Q: What does HSE06 on r²SCAN+rVV10 geometries give for cation-codoped polar orthorhombic HfO2 containing Y (6.25% of cation sites) and Ta (6.25% of cation sites) ((001) layer, -2% biaxial strain, one quasi-random Hf28Y2Ta2O64 structure, lowest polarization-inversion path found with no constraint on the path, 32 formula units)?
A: The calculated band gap (at the transition state) is 5.4 eV.

Q: What does optB86b-vdW on r²SCAN geometries give for Rh on Mo's site in MoC in P-6m2 (rich limits set by the pure elements or spontaneous vacancies, ignoring other compounds) (remark: not checked against measurements)?
A: The defect formation energy of dissolved Rh, Mo-rich chemical potentials, bulk Rh reference is 1.78 eV and the defect formation energy of dissolved Rh, C-rich chemical potentials, bulk Rh reference is 1.33 eV.

Q: What does r²SCAN+rVV10 give for the etch step (*O)2SiCl2 + HCl(g) + H2O(g) → (*O)SiCl3 + *OH + H2O(g) (HCl breaking the Si-O back bond, with H2O as the proton's relay; once the site has reacted with 1 HCl) on α-cristobalite SiO2(101) surface with a coverage of 4.9 Cl/nm² (cell area 1.63 nm²) (remark: charges from the smooth valence density)?
A: The Bader charge QB (reacting Si, TS) is 3.02 e and the Bader charge QB (reacting Cl, TS) is -0.66 e.

Q: What does r²SCAN+rVV10 give for the reaction Zn-O + H2 → Zn-H + H-O of one molecule with one Zn-O bond in InGaZnO4 in non-crystalline form (at one 1.99 Å bond picked as typical, with the attacked Zn bonded to 4 O, and the leaving O to 3 Zn and 1 In at angles of 107°, 108° and 126° to the bond, at the transition state) (remark: a learned potential made the glass; other bonds change too; reducing the cations instead may be far more favourable)?
A: The imaginary vibrational frequency with the remaining glass atoms frozen is 665 cm^-1, the Zn–O distance for the scissile bond (attacked to departing atom) is 2.46 Å, the Zn(attacked)–H(attacking, from the molecule) distance is 1.94 Å, the distance between the attacking H of the molecule and the transferred H is 0.93 Å and the d(O_leaving–H_transferred) is 1.31 Å.

Task: estimate the RPBE ΔSCF on r²SCAN+rVV10 geometries result for a surface Si atom (bonded to 2 Si and 4 Ti, and to Si of the adsorbate; 0.2 Å below the adsorbate-free surface's top heavy atom) beside intact adsorbed SiH2(NHtBu)2 on pristine C54 TiSi2(001) (coverage 0.64 × 10¹⁴ cm⁻²) (remark: its lab check passed, but had no case like this; the thin slab distorts; the surface is metastable, as it has a lower form; at best metastable, as a reacted form is lower).
Answer: Si 2p3/2 core-level binding energy relative to EF (calibrated against one experimental peak) 99.01 eV and ΔBE(Si 2p3/2) vs. the substrate peak -0.07 eV

Task: estimate the HSE06 result for titanium-site rhodium in antiferrodistortive TiSrO3 (charge 0, spin 1/2, about C1 symmetry, nucleus: O with 1 Rh at 1.94 Å, 1 Ti at 2.01 Å and 2 Sr at 2.64 to 2.66 Å, 1.94 Å from the atom with the most spin) (remark: some of the distortion may be the host's own).
Answer: ¹⁷O principal hyperfine coupling constant (smallest in magnitude) 7.74 MHz, ¹⁷O A-tensor eigenvalue of intermediate magnitude 9.16 MHz, ¹⁷O A-tensor eigenvalue of largest magnitude -36.8 MHz and core-polarization contribution to the ¹⁷O isotropic hyperfine coupling constant 11.8 MHz

Task: estimate the HSE06 on r²SCAN geometries result for an O atom (bonded to 1 In, 1 Ga and 1 Zn; to 1 In, 1 Ga and 2 Zn without the defect; 2.11 Å from the defect) at an O vacancy (charge +2; the missing O was bonded to 1 In and 2 Zn; nearest metals Zn at 2.0 Å, Zn at 2.4 Å, In at 2.7 Å, Ga at 3.1 Å and Ga at 3.5 Å) in amorphous 1:1:2 indium-gallium-zinc oxide (remark: such values missed their lab check; a learned potential made the glass).
Answer: ¹⁷O quadrupole coupling constant (C_Q) -4.00 MHz

Q: What does r2SCAN give for polar orthorhombic (Pca21) ZrO2 with N on 1.56% of the anion sites and Cl on 1.56% of the anion sites (cell and ions relaxed to zero stress, Zr32O62NCl cell, single-domain state, 1 along the long axis, 3 along P measured from the fluorite phase) (remark: not checked against measurements)?
A: The elastic modulus C11 is 344 GPa, the elastic modulus C22 is 375 GPa, the elastic modulus C33 is 369 GPa, the elastic modulus C23 is 122 GPa, the elastic modulus C13 is 95 GPa and the elastic modulus C12 is 130 GPa.

Task: estimate the PBEsol ΔSCF on r²SCAN geometries result for an O atom (bonded to 1 Ta at 1.86 Å and 1 Al at 1.91 Å with an angle of 109°; bonded to the added Ta; 4.1 Å into the amorphous Al2O3 from the electrode's outer plane) at Ta on Al's site (2.4 Å into the amorphous Al2O3 from the electrode's outer plane) in a stack of TaN(001)–amorphous Al2O3–TaN(001) junction with O added at an areal density of 4.8 nm⁻² (remark: atoms' shifts narrowly missed their lab check; one small model of the interface; the stack has a lower, rebuilt form).
Answer: O 1s CLS vs. the same atom with the defect absent -0.18 eV, initial-state term of ΔEB(O 1s) relative to the same atom in the defect-free model 0.62 eV and O 1s chemical shift due to final-state effects, relative to the same atom in the defect-free system -0.80 eV

Q: What does r²SCAN+rVV10 give for the reaction O-H* + MnCp2 → O-Mn(C5H5)* + CpH (first ligand exchange) on hydroxylated alpha-Al2O3 (0001) surface with 15.3 bridging OH groups per square nanometre (1.37 nm² supercell) (remark: this method missed its lab check on barriers; a higher saddle may lie on the way; a spin crossing wasn't calculated; the path ends above the lowest product, and the step's own rise may be far lower; the saddle covers only a later part of the step)?
A: The Ea,overall incl. desorption (largest energy increase from any state to a later one) is 1.48 eV.

Task: estimate the DD-PBE0 on HSE06 geometries result for Mo on In's site next to N on O's site in bixbyite In2O3 in Ia-3 (charge +1, spin 1/2, on the In site with 6 O at a mean 2.19 Å, about C1 symmetry, nucleus: Mo with 1 N at 1.76 Å and 5 O at 1.99 to 2.21 Å, part of the defect and with the most spin) (remark: transition-metal guests' couplings missed their lab check; the orbital term is left out, and may be large).
Answer: isotropic ⁹⁵Mo hyperfine coupling a 104 MHz and anisotropic ⁹⁵Mo hyperfine constant b (A∥ = a + 2b) 32.3 MHz

Q: What does HISS give for an aluminum self-interstitial in AlN (aluminum nitride) (net magnetization 1 μB (q = 0), 0 μB (q = -1), metastable geometry for q = 0) (remark: such barriers missed their lab check, and real ones can be far lower)?
A: The classical barrier for electron capture at charge state 0 (configuration-coordinate diagram) is 0.00 eV and the electron capture barrier from Marcus theory (initial charge state 0) is 0.00 eV.

Q: What does ωB97X-D3(BJ) give for gaseous BBr3(NHMe2)⁻ (doublet, in loosely held pieces, anion of: tribromo(dimethylamine)boron)?
A: The B-Br distance (min.) is 1.980 Å and the internuclear separation R(B–N) is 1.565 Å.

Task: estimate the r2SCAN result for an O atom (bonded to 3 Ga; 2.76 Å from the defect) at an O vacancy holding one H (charge -1; as H on metal; the missing O was bonded to 3 Ga; nearest metals Ga at 1.7 Å, Ga at 1.9 Å, Ga at 2.1 Å, Ga at 3.1 Å and Ga at 3.3 Å) in amorphous Ga2O3 (remark: not checked against measurements; a learned potential made the glass; metals trap two of the electrons; includes a lasting rearrangement of the glass; without the cell's charged background, about 0.2 eV higher per unit of positive charge; with the core hole its sign may differ).
Answer: O 1s binding energy shift without final-state effects, relative to the O average in the defect-free film 0.50 eV and initial-state ΔBE(O 1s) vs. the same atom without the defect -0.15 eV

Task: estimate the LAK ΔSCF on r²SCAN geometries result for a Ga atom (neighbours O at 1.83, 1.90 and 1.93 Å; H at 1.54 Å; nearest metal Zn at 2.82 Å; 1.54 Å from the defect) at an O vacancy holding one H (charge +1; as H on metal; the missing O was bonded to 1 In and 2 Ga; nearest metals Ga at 1.7 Å, In at 2.7 Å, Ga at 2.9 Å, Ga at 3.0 Å and Zn at 3.1 Å) in amorphous 1:2:1 indium-gallium-zinc oxide (remark: not checked against measurements; a learned potential made the glass; without the cell's charged background, about 0.2 eV higher per unit of positive charge).
Answer: Ga 2p core-level binding energy shift relative to the Ga average in the defect-free film -0.13 eV

Q: What does r²SCAN+rVV10 give for the reaction Sn-O + H2O → Sn-OH + H-O of one molecule with one Sn-O bond in SnO2 in non-crystalline form (breaking one 2.05 Å bond, chosen for its low saddle-point energy, between an attacked Sn with 5 O ligands and a leaving O linking 3 Sn at 106° and 126° to the bond) (remark: barely checked against measurements; a learned potential made the glass; other bonds change too; probably about 0.2 eV too low, to judge by coupled cluster on molecules; the search is unsure in glasses with a metal; next to no barrier is left with zero-point energy; the attacked bond doesn't fully break)?
A: The activation energy relative to the molecule's lowest-energy state next to the bond is 0.03 eV.

Task: estimate the transition-state theory with Eckart tunneling on ωB97M-V//ωB97X-D3(BJ) result for gas-phase ligand exchange between SiBr2(CH3)2 and Al(CH3)3 to form SiBr(CH3)3 and Al(CH3)2Br (remark: not checked against measurements).
Answer: log₁₀ of the second-order rate constant (cm³ molecule⁻¹ s⁻¹) in the infinite-pressure limit at 100 °C -28.5, log₁₀ of the second-order rate constant (cm³ molecule⁻¹ s⁻¹) in the infinite-pressure limit at 200 °C -25.8, log₁₀ of the second-order rate constant (cm³ molecule⁻¹ s⁻¹) in the infinite-pressure limit at 300 °C -24.0 and log₁₀ of the second-order rate constant (cm³ molecule⁻¹ s⁻¹) in the infinite-pressure limit at 400 °C -22.7

Q: What does r²SCAN+rVV10 give for cation-codoped polar orthorhombic ZrO2 containing La (6.25% of cation sites) and Nb (6.25% of cation sites) (on a (001) polar-phase template at +2% epitaxial strain, in its own energetically favored orientation, one Zr28La2Nb2O64 quasirandom configuration) (remark: not checked against measurements)?
A: The energy relative to the polar orthorhombic Pca2_1 film is -9.8 meV per formula unit.

Q: What does LAK on r²SCAN geometries give for P-4m2 InAlP2 doped with 1.4×10²¹ cm⁻³ Cd (12.5% of the In sites) (ordered alloy supercell, periodic charge-neutral doping, pristine r2SCAN lattice constants, SOC not included) (remark: the same calculation in HSE06 missed its lab check)?
A: The m_opt (pristine host, rigid-band model, equal hole density) is 0.733 m0 and the unscreened free-carrier plasma energy from rigid emptying of the undoped host's valence bands to the same hole concentration is 1.60 eV.

Task: estimate the ωB97M-V/SMD//B3LYP-D4 result for the first transition state in the aqueous cleavage of the Si-C bond of Si(OH)2-CH2 in the ring Si(OH)2CH2(SiH2CH2) (a cluster model of SiC or SiCO) by OH⁻ (3 further explicit waters, etchant at 1 mol/L, associative path; at this point: Si-O forms).
Answer: WBI of the Si–C bond to the leaving group 0.75, central Si atomic charge (IAO) 1.66 e, IAO charge q(C) of the leaving atom -1.11 e and Si-O Wiberg bond order (forming bond) 0.23

Task: estimate the PBEsol result for one adsorbed Bi atom on an W(110) substrate (remark: the same calculation in r2SCAN+rVV10 missed its lab check on barriers).
Answer: hopping diffusion barrier E_hop along the lowest-barrier direction 0.555 eV

Q: What does harmonic transition-state theory on RPBE//rev-vdW-DF2 give for the reaction Ta(cyclo[CCHCHCHCH])(Cp)* → Ta(Cp)* + cyclo[CCHCHCHCH]* on N-terminated ε-TaN(10-11) (remark: a much lower path may exist)?
A: The common logarithm of the rate constant of the back reaction in s⁻¹ per site, at 300 °C and unit coverages is 1.8.

Task: estimate the result of a mean-field microkinetic model on r²SCAN+rVV10//rev-vdW-DF2 (worse than guessing on published processes) for thermal ALD of Ru on Ru(0001) from Ru(dmpd)2, then NH3, then H2 (doses: 10 Pa for 2 s then 100 Pa for 10 s then 100 Pa for 10 s, with 5 s purges, dmpd: 2,4-dimethylpentadienyl) (remark: this model missed its lab check; the model has no sink for the precursor's carbon, so any that stays limits growth; self-limited growth).
Answer: net growth per cycle (GPC) of Ru at 300 °C 0.95 atoms/nm² and net growth per cycle (GPC) of Ru at 400 °C 0.98 atoms/nm²

Task: estimate the RPBE//rev-vdW-DF2 result for the reaction Ti(CH3CH(CH3)O)2* → TiO(CH3CH(CH3)O)* + CH3CHCH3* on N/Ti-terminated TiN(100) (remark: this method puts whole depositions too far uphill).
Answer: reaction energy for separately adsorbed reactants and products -0.27 eV

Q: What does r2SCAN give for ZrO2 (polar orthorhombic, No. 29) doped with Sc on 6.25% of cation sites and H on 3.12% of anion sites (zero stress, single Zr30Sc2O62H2 SQS, homogeneous polarization switching via Pbcm, O ions crossing the cation planes) (remark: not checked against measurements)?
A: The ΔEsw (switching barrier) is 134.8 meV per formula unit, the relative energy of the reversed state (initial state = 0, dopants not redistributed) is 0.0 meV per formula unit and the spontaneous polarization Ps (half the switched charge along c) is 66.5 μC cm⁻².

Task: estimate the r2SCAN result for an O atom (bonded to 2 Ga and 1 Zn; 2.78 Å from the defect) at interstitial H (charge +1; as a hydroxyl; nearest metals Zn at 2.3 Å, Ga at 2.4 Å, Zn at 2.5 Å, Ga at 2.6 Å and Zn at 3.1 Å) in amorphous 1:1:4 indium-gallium-zinc oxide (remark: not checked against measurements; a learned potential made the glass; includes a lasting rearrangement of the glass; without the cell's charged background, about 0.2 eV higher per unit of positive charge; with the core hole its sign may differ).
Answer: O 1s binding energy shift without final-state effects, relative to the O average in the defect-free film 0.50 eV and initial-state ΔBE(O 1s) vs. the same atom without the defect 0.09 eV

Q: What does PBE0-D3(BJ)//ωB97X-D3(BJ) give for the homogeneous gas reaction in which MoBr4 oxidatively adds HI to afford MoHBr4I (remark: the same calculation in ωB97M-V missed its lab check on transition metals' reaction enthalpies; a species has a lower, rearranged form)?
A: The molar reaction enthalpy ΔrH at T = 298 K is 103.0 kJ/mol.

Task: estimate the r2SCAN result for wurtzite AlN with Ca on 16.7% of the cation sites and Hf on 16.7% of the cation sites ((0001) film at +2% biaxial strain, one quasi-random Al32Ca8Hf8N48 cell, lowest unconstrained path found for polarization reversal in 48 formula units) (remark: not checked against measurements).
Answer: ΔEsw (switching barrier) 40.5 meV per formula unit

Task: estimate the TASK result for In on As's site near the interface of HfO2 on In-terminated InAs(001) (8.2 Å into the InAs from interface 1, the upper cation-terminated (001) face of InAs against HfO2, at a site bonded to 4 In) (remark: one site in one model; one charge is only metastable; includes a wider rearrangement of the stack; not converged with the cell's size; its depth differs with its charge; the same calculation in HSE06 missed its lab check).
Answer: +4/+2 trap level above the InAs valence band edge -0.36 eV

Task: estimate the r²SCAN + Landauer transport result for the fcc Cu Σ13 (431)[-111] symmetric tilt GB with Ta at the boundary (substitutional at Cu site, 1.02 solute atoms/nm²) (remark: this method missed its lab check on pure metals' clean boundaries; may not be converged).
Answer: added area-specific resistance vs. the undoped boundary 0.189 fΩ m², ASR (area-specific resistance) 0.330 fΩ m², mean reflection coefficient for electrons 27.6 % and conductance per area from the Landauer formula 0.8374 ×10¹⁵ S/m²

Q: What does rev-vdW-DF2 give for the C2H2* → CHC* + H* step on Ni-terminated δ-Ni2Si(100), indexed with b < a < c, at an Si precoverage of 19.1 nm⁻² (supercell area of 1.05 nm²) (remark: this method missed its lab check on clean surfaces' barriers; the surface itself rearranges; only an estimate, as no saddle converged)?
A: The ΔETS relative to the clean surface (gas-phase reference for both) is -0.14 eV.

Task: estimate the PBEsol result for ZrO2 in the tetragonal P42/nmc structure with Ho replacing 6.25% of the cations, charge-balanced by vacancies on 1.56% of the O sites (fully relaxed, single Zr30Ho2O63 SQS) (remark: the same calculation in r2SCAN+rVV10 missed its lab check).
Answer: one third of the trace of the static dielectric tensor at fixed strain 43.5, lowest principal clamped static permittivity ε^S 22.5, second-largest principal static permittivity at constant strain 53.0 and largest principal static dielectric constant at fixed strain 54.9